crystal & symmetry & system & functional & remark & result \\
\hline
orthorhombic O7OsPr3 & Cmcm & - & r2SCAN meta-GGA & has imaginary modes; without LO-TO splitting & highest zone-center phonon 772 cm-1 \\
tetragonal Cu2La2Mg & P4/mbm & - & r2SCAN meta-GGA & - & plasma energy 3.4 eV; root mean square Fermi speed 0.34 ×10⁶ m/s; coupling weighted logarithmic mean phonon energy 9.0 meV; coupling weighted root mean square phonon energy 11 meV; lambda times mean square phonon energy 94 meV²; phonon energy below which half of lambda lies 8.8 meV \\
orthorhombic HgS2Zn & Pna2_1 & - & r2SCAN meta-GGA & signs depend on the cell's orientation & electrons' part of the Pockels coefficient (r33) 3.13 pm/V; electrons' part of the Pockels coefficient (r23) -1.76 pm/V; electrons' part of the Pockels coefficient (r51) -1.23 pm/V; electrons' part of the Pockels coefficient (r42) -1.74 pm/V; electrons' part of the Pockels coefficient (r13) -1.28 pm/V \\
Nb9VO25 & I-4 & holes & HSE06 + SOC & - & Seebeck coefficient at 600 K (doping 1e+18 per cm³) 738 μV/K; Seebeck coefficient at 600 K (doping 1e+19 per cm³) 539 μV/K; Seebeck coefficient at 600 K (doping 1e+20 per cm³) 342 μV/K; Seebeck coefficient at 600 K (doping 1e+21 per cm³) 155 μV/K \\